Simulation summary

amorphous InZnO_x (In/Zn = 5/1), In atom (bonded to 5 O; 2.85 Å from the defect) at an O vacancy holding one H (charge -1; as H on metal; the missing O was bonded to 3 In; nearest metals In at 1.7 Å, In at 2.0 Å, In at 2.3 Å, In at 2.9 Å and Zn at 3.4 Å) | r2SCAN (remark: not checked against measurements; a learned potential made the glass; the structure isn't a minimum in HSE06; it may ionize in a larger cell; metals trap two of the electrons, and in HSE06 such forms are almost never as stable as charge +1; without the cell's charged background, about 0.2 eV higher per unit of positive charge; with the core hole its sign may differ) | initial-state In 1s binding-energy shift (relative to its element's mean in the defect-free film): 0.26 eV | initial-state In 1s binding-energy shift (relative to the same atom without the defect): 0.00 eV
amorphous oxide with a metal composition of In:Ga:Zn = 3:1:2, In atom (bonded to 5 O; to 6 O without the defect; 2.45 Å from the defect) at an O vacancy (charge 0; the missing O was bonded to 3 In and 1 Ga; nearest metals In at 1.5 Å, Ga at 1.8 Å, In at 2.3 Å, In at 2.4 Å and Zn at 3.0 Å) | r2SCAN (remark: not checked against measurements; a learned potential made the glass; it may ionize in a larger cell; with the core hole its sign may differ) | initial-state In 1s binding-energy shift (relative to its element's mean in the defect-free film): 0.30 eV | initial-state In 1s binding-energy shift (relative to the same atom without the defect): 0.20 eV
amorphous oxide with a metal composition of In:Ga:Zn = 2:1:2, In atom (bonded to 5 O; 3.88 Å from the defect) at interstitial H (charge -1; as a hydroxyl; nearest metals Zn at 2.4 Å, In at 2.5 Å, Zn at 2.7 Å, In at 2.9 Å and In at 3.0 Å) | r2SCAN (remark: not checked against measurements; a learned potential made the glass; it may ionize in a larger cell; metals trap two of the electrons, and in HSE06 such forms are almost never as stable as charge +1; without the cell's charged background, about 0.2 eV higher per unit of positive charge; with the core hole its sign may differ) | initial-state In 1s binding-energy shift (relative to its element's mean in the defect-free film): 0.39 eV | initial-state In 1s binding-energy shift (relative to the same atom without the defect): -0.06 eV
amorphous In-Zn oxide (In:Zn = 1:3), In atom (bonded to 6 O; to 5 O without the defect; 3.05 Å from the defect) at an O vacancy with one H 3.4 Å away (charge -1; as H on metal; the missing O was bonded to 3 In and 1 Zn; the metals nearest to the vacant site are In at 1.7 Å, Zn at 2.0 Å, Zn at 2.2 Å, Zn at 2.7 Å and Zn at 3.0 Å) | r2SCAN (remark: not checked against measurements; a learned potential made the glass; it may ionize in a larger cell; metals trap two of the electrons, and in HSE06 such forms are almost never as stable as charge +1; without the cell's charged background, about 0.2 eV higher per unit of positive charge; with the core hole its sign may differ) | initial-state In 1s binding-energy shift (relative to its element's mean in the defect-free film): 0.26 eV | initial-state In 1s binding-energy shift (relative to the same atom without the defect): -0.06 eV
amorphous oxide with a metal composition of In:Ga:Zn = 3:2:1, In atom (with a share of the trapped electrons; neighbours O at 2.13, 2.20, 2.23, 2.23 and 2.42 Å; nearest metal Ga at 3.07 Å; 1.98 Å from the defect) at an O vacancy (charge 0; the missing O was bonded to 3 In and 1 Ga; nearest metals Ga at 1.6 Å, In at 2.0 Å, In at 2.6 Å, In at 2.6 Å and In at 3.6 Å) | r2SCAN (remark: not checked against measurements; a learned potential made the glass; with the core hole its sign may differ) | initial-state In 1s binding-energy shift (relative to its element's mean in the defect-free film): 0.27 eV | initial-state In 1s binding-energy shift (relative to the same atom without the defect): 0.30 eV
amorphous InZnO_x (In/Zn = 1/2), In atom (bonded to 5 O and 1 H; to 6 O without the defect; 2.28 Å from the defect) at interstitial H (charge -1; as H on metal; nearest metals Zn at 1.8 Å, In at 1.9 Å, In at 2.3 Å, Zn at 2.8 Å and Zn at 3.2 Å) | r2SCAN (remark: not checked against measurements; a learned potential made the glass; usually not the lowest form at this charge; includes a lasting rearrangement of the glass; without the cell's charged background, about 0.2 eV higher per unit of positive charge; with the core hole its sign may differ) | initial-state In 1s binding-energy shift (relative to its element's mean in the defect-free film): -0.16 eV | initial-state In 1s binding-energy shift (relative to the same atom without the defect): 0.19 eV
amorphous oxide with a metal composition of In:Ga:Zn = 4:1:1, In atom (bonded to 6 O; 3.32 Å from the defect) at interstitial H (charge -1; as H on metal; nearest metals In at 1.8 Å, Zn at 2.0 Å, In at 2.6 Å, Ga at 3.0 Å and Ga at 3.2 Å) | r2SCAN (remark: not checked against measurements; a learned potential made the glass; usually not the lowest form at this charge; without the cell's charged background, about 0.2 eV higher per unit of positive charge; with the core hole its sign may differ) | initial-state In 1s binding-energy shift (relative to its element's mean in the defect-free film): -0.03 eV | initial-state In 1s binding-energy shift (relative to the same atom without the defect): 0.11 eV
amorphous InGaO_x (In/Ga = 2/1), In atom (bonded to 5 O; to 6 O without the defect; 2.43 Å from the defect) at an O vacancy (charge +2; the missing O was bonded to 4 In; nearest metals In at 2.3 Å, In at 2.4 Å, In at 2.5 Å, In at 2.8 Å and In at 3.0 Å) | r2SCAN (remark: not checked against measurements; a learned potential made the glass; without the cell's charged background, about 0.2 eV higher per unit of positive charge; with the core hole its sign may differ) | initial-state In 1s binding-energy shift (relative to its element's mean in the defect-free film): 0.36 eV | initial-state In 1s binding-energy shift (relative to the same atom without the defect): 0.35 eV
amorphous InZnO_x (In/Zn = 2/1), In atom (bonded to 5 O; 3.34 Å from the defect) at interstitial H (charge -1; as H on metal; nearest metals Zn at 1.6 Å, Zn at 1.7 Å, In at 2.9 Å, In at 3.3 Å and Zn at 3.6 Å) | r2SCAN (remark: not checked against measurements; a learned potential made the glass; usually not the lowest form at this charge; includes a lasting rearrangement of the glass; without the cell's charged background, about 0.2 eV higher per unit of positive charge; with the core hole its sign may differ) | initial-state In 1s binding-energy shift (relative to its element's mean in the defect-free film): 0.41 eV | initial-state In 1s binding-energy shift (relative to the same atom without the defect): 0.10 eV
amorphous oxide with a metal composition of In:Ga:Zn = 1:4:1, In atom (bonded to 4 O and 1 H; to 6 O without the defect; 1.95 Å from the defect) at an O vacancy holding one H (charge +1; as H on metal; the missing O was bonded to 1 In, 1 Ga and 1 Zn; nearest metals Ga at 1.9 Å, In at 2.2 Å, Zn at 2.2 Å, Ga at 3.4 Å and Ga at 3.6 Å) | r2SCAN (remark: not checked against measurements; a learned potential made the glass; without the cell's charged background, about 0.2 eV higher per unit of positive charge; with the core hole its sign may differ) | initial-state In 1s binding-energy shift (relative to its element's mean in the defect-free film): 0.74 eV | initial-state In 1s binding-energy shift (relative to the same atom without the defect): 0.72 eV
In₂O₃ with an amorphous structure, In atom (bonded to 5 O; 2.69 Å from the defect) at interstitial H (charge -1; as a hydroxyl; nearest metals In at 2.3 Å, In at 2.7 Å, In at 2.7 Å, In at 2.8 Å and In at 3.1 Å) | r2SCAN (remark: not checked against measurements; a learned potential made the glass; it may ionize in a larger cell; metals trap two of the electrons, and in HSE06 such forms are almost never as stable as charge +1; includes a lasting rearrangement of the glass; without the cell's charged background, about 0.2 eV higher per unit of positive charge; with the core hole its sign may differ) | initial-state In 1s binding-energy shift (relative to its element's mean in the defect-free film): 0.03 eV | initial-state In 1s binding-energy shift (relative to the same atom without the defect): 0.46 eV
amorphous oxide with a metal composition of In:Ga:Zn = 2:3:1, In atom (bonded to 5 O; to 6 O without the defect; 2.52 Å from the defect) at an O vacancy holding one H (charge +1; as H on metal; the missing O was bonded to 1 In and 2 Ga; nearest metals Ga at 1.6 Å, In at 2.5 Å, Ga at 2.8 Å, Ga at 2.8 Å and In at 3.2 Å) | r2SCAN (remark: not checked against measurements; a learned potential made the glass; includes a lasting rearrangement of the glass; without the cell's charged background, about 0.2 eV higher per unit of positive charge; with the core hole its sign may differ) | initial-state In 1s binding-energy shift (relative to its element's mean in the defect-free film): 0.37 eV | initial-state In 1s binding-energy shift (relative to the same atom without the defect): 0.23 eV
amorphous oxide with a metal composition of In:Ga:Zn = 4:2:3, In atom (bonded to 5 O; 2.91 Å from the defect) at interstitial H (charge +1; as a hydroxyl; nearest metals In at 2.6 Å, In at 2.7 Å, In at 2.8 Å, In at 2.9 Å and Ga at 3.1 Å) | r2SCAN (remark: not checked against measurements; a learned potential made the glass; without the cell's charged background, about 0.2 eV higher per unit of positive charge; with the core hole its sign may differ) | initial-state In 1s binding-energy shift (relative to its element's mean in the defect-free film): 0.24 eV | initial-state In 1s binding-energy shift (relative to the same atom without the defect): 0.04 eV
amorphous oxide with a metal composition of In:Ga:Zn = 10:1:1, In atom (bonded to 6 O; to 5 O without the defect; 2.55 Å from the defect) at interstitial H (charge -1; as a hydroxyl; nearest metals In at 2.5 Å, In at 2.7 Å, In at 2.8 Å, Ga at 2.8 Å and Ga at 2.9 Å) | r2SCAN (remark: not checked against measurements; a learned potential made the glass; it may ionize in a larger cell; metals trap two of the electrons, and in HSE06 such forms are almost never as stable as charge +1; without the cell's charged background, about 0.2 eV higher per unit of positive charge; with the core hole its sign may differ) | initial-state In 1s binding-energy shift (relative to its element's mean in the defect-free film): -0.12 eV | initial-state In 1s binding-energy shift (relative to the same atom without the defect): -0.34 eV
amorphous In-Ga-Zn oxide (In:Ga:Zn = 1:2:1), In atom (bonded to 5 O; 2.73 Å from the defect) at an O vacancy holding two H (charge +2; as one H on metal and a hydroxyl; the missing O was bonded to 2 In, 1 Ga and 1 Zn; nearest metals Zn at 2.0 Å, In at 2.2 Å, In at 2.3 Å, Ga at 2.5 Å and In at 3.4 Å) | r2SCAN (remark: not checked against measurements; a learned potential made the glass; without the cell's charged background, about 0.2 eV higher per unit of positive charge; with the core hole its sign may differ) | initial-state In 1s binding-energy shift (relative to its element's mean in the defect-free film): 0.68 eV | initial-state In 1s binding-energy shift (relative to the same atom without the defect): 0.54 eV
amorphous oxide with a metal composition of In:Ga:Zn = 3:1:1, In atom (bonded to 6 O; 3.68 Å from the defect) at an O vacancy (charge 0; the missing O was bonded to 2 In and 2 Zn; nearest metals Zn at 1.4 Å, Zn at 1.5 Å, In at 2.4 Å, In at 2.6 Å and Zn at 3.6 Å) | r2SCAN (remark: not checked against measurements; a learned potential made the glass; with the core hole its sign may differ) | initial-state In 1s binding-energy shift (relative to its element's mean in the defect-free film): -0.38 eV | initial-state In 1s binding-energy shift (relative to the same atom without the defect): 0.08 eV
amorphous oxide with a metal composition of In:Ga:Zn = 5:1:3, In atom (bonded to 5 O and 1 H; to 6 O without the defect; 2.04 Å from the defect) at an O vacancy holding one H (charge +1; as H on metal; the missing O was bonded to 4 In; nearest metals In at 2.0 Å, In at 2.0 Å, In at 2.3 Å, In at 3.6 Å and In at 3.6 Å) | r2SCAN (remark: not checked against measurements; a learned potential made the glass; without the cell's charged background, about 0.2 eV higher per unit of positive charge; with the core hole its sign may differ) | initial-state In 1s binding-energy shift (relative to its element's mean in the defect-free film): 0.18 eV | initial-state In 1s binding-energy shift (relative to the same atom without the defect): 0.63 eV
amorphous InGaO_x (In/Ga = 1/2), In atom (bonded to 6 O; 3.18 Å from the defect) at an O vacancy holding one H (charge -1; as H on metal; the missing O was bonded to 2 Ga; nearest metals Ga at 1.4 Å, Ga at 1.7 Å, Ga at 2.6 Å, In at 2.9 Å and In at 3.5 Å) | r2SCAN (remark: not checked against measurements; a learned potential made the glass; metals trap two of the electrons, and in HSE06 such forms are almost never as stable as charge +1; without the cell's charged background, about 0.2 eV higher per unit of positive charge; with the core hole its sign may differ) | initial-state In 1s binding-energy shift (relative to its element's mean in the defect-free film): -0.65 eV | initial-state In 1s binding-energy shift (relative to the same atom without the defect): -0.06 eV
amorphous oxide with a metal composition of In:Ga:Zn = 2:1:3, In atom (bonded to 6 O; 3.69 Å from the defect) at interstitial H (charge +1; as a hydroxyl; nearest metals In at 2.6 Å, Ga at 2.6 Å, In at 2.7 Å, In at 3.1 Å and In at 3.2 Å) | r2SCAN (remark: not checked against measurements; a learned potential made the glass; includes a lasting rearrangement of the glass; without the cell's charged background, about 0.2 eV higher per unit of positive charge; with the core hole its sign may differ) | initial-state In 1s binding-energy shift (relative to its element's mean in the defect-free film): 0.17 eV | initial-state In 1s binding-energy shift (relative to the same atom without the defect): 0.22 eV
amorphous oxide with a metal composition of In:Ga:Zn = 2:1:1, In atom (bonded to 6 O; 3.90 Å from the defect) at two interstitial H from a split H2 (charge 0; as one H on metal and a hydroxyl; the metals nearest to either H are In at 1.7 Å, Zn at 2.5 Å, Ga at 2.6 Å, In at 2.6 Å and Ga at 3.0 Å) | r2SCAN (remark: not checked against measurements; a learned potential made the glass; the structure isn't a minimum in HSE06; with the core hole its sign may differ) | initial-state In 1s binding-energy shift (relative to its element's mean in the defect-free film): -0.06 eV | initial-state In 1s binding-energy shift (relative to the same atom without the defect): -0.14 eV
amorphous InZnO_x (In/Zn = 1/1), In atom (bonded to 5 O; 3.39 Å from the defect) at interstitial H (charge -1; as H on metal; nearest metals In at 1.9 Å, Zn at 2.0 Å, In at 2.2 Å, In at 3.0 Å and In at 3.4 Å) | r2SCAN (remark: not checked against measurements; a learned potential made the glass; usually not the lowest form at this charge; includes a lasting rearrangement of the glass; without the cell's charged background, about 0.2 eV higher per unit of positive charge; with the core hole its sign may differ) | initial-state In 1s binding-energy shift (relative to its element's mean in the defect-free film): -0.35 eV | initial-state In 1s binding-energy shift (relative to the same atom without the defect): -0.26 eV
a-InGaZnO₄ obtained at a quenching rate of 3 K ps⁻¹, In atom (bonded to 5 O; 3.16 Å from the defect) at an O vacancy (charge +2; the missing O was bonded to 1 In and 1 Ga; nearest metals In at 2.3 Å, Zn at 2.9 Å, Ga at 3.1 Å, In at 3.2 Å and In at 3.3 Å) | r2SCAN (remark: not checked against measurements; a learned potential made the glass; includes a lasting rearrangement of the glass; without the cell's charged background, about 0.2 eV higher per unit of positive charge; with the core hole its sign may differ) | initial-state In 1s binding-energy shift (relative to its element's mean in the defect-free film): -0.34 eV | initial-state In 1s binding-energy shift (relative to the same atom without the defect): -0.07 eV
amorphous InGaO_x (In/Ga = 3/1), In atom (bonded to 5 O; 3.66 Å from the defect) at an O vacancy holding two H (charge 0; as two H on metals; the missing O was bonded to 3 In and 1 Ga; nearest metals In at 2.1 Å, Ga at 2.2 Å, In at 2.3 Å, In at 2.4 Å and In at 3.3 Å) | r2SCAN (remark: not checked against measurements; a learned potential made the glass; with the core hole its sign may differ) | initial-state In 1s binding-energy shift (relative to its element's mean in the defect-free film): -0.36 eV | initial-state In 1s binding-energy shift (relative to the same atom without the defect): -0.04 eV
amorphous In-Ga oxide (In:Ga = 1:1), In atom (bonded to 5 O and 1 H; to 5 O without the defect; 1.91 Å from the defect) at interstitial H (charge -1; as H on metal; nearest metals Ga at 1.7 Å, In at 1.9 Å, Ga at 2.9 Å, Ga at 3.0 Å and In at 3.5 Å) | r2SCAN (remark: not checked against measurements; a learned potential made the glass; usually not the lowest form at this charge; without the cell's charged background, about 0.2 eV higher per unit of positive charge; with the core hole its sign may differ) | initial-state In 1s binding-energy shift (relative to its element's mean in the defect-free film): 0.20 eV | initial-state In 1s binding-energy shift (relative to the same atom without the defect): -0.22 eV